DFT results

Q: What does OFR2 give for Cs2KHSe2O8 (C2/m)?
A: The E_f is -1.28 eV/atom.

Task: estimate the r2SCAN+SOC result for the (100) LaCu2GaSn surface (P4/nmm, #129) (6.6 Å film) (remark: doubtful: the cells may differ in a second way, such as a distortion that only some of them made, so their differences needn't come from the stated change).
Answer: work function Φ 3.84 eV

Task: estimate the GGA-PBEsol result for UNi2As2 (P4/nmm).
Answer: computed energy band gap 0.00 eV

Task: estimate the r²SCAN result for the (010) La3In2Ga2 surface (C2/m, #12) (4.1 Å film).
Answer: density of states within about 0.2 eV of the Fermi energy 1.041 states/eV per atom

Q: What does r²SCAN give for the (110) surface of WCo5Al4 (P4/mmm) (5.9 Å film)?
A: The density of states within about 0.2 eV of the Fermi energy is 0.776 states/eV per atom.

Task: estimate the BEEF-vdW result for C15 ytterbium dialuminide.
Answer: density of states within about 0.4 eV of the Fermi energy 0.479 states/eV per atom

Q: What does HSE give for Na3AgTe4O14 (C2/m, #12) (remark: doubtful: it includes the strain energy of another functional's geometry)?
A: The mixing energy relative to Ag2Te2O7 and Na2Te2O7 in the Imma structure is -4.482 meV atom⁻¹.

Task: estimate the GGA-PBEsol result for the (001) RbBeI3 surface (C2/m, #12) (6.0 Å film).
Answer: valence band maximum below the vacuum level 5.78 eV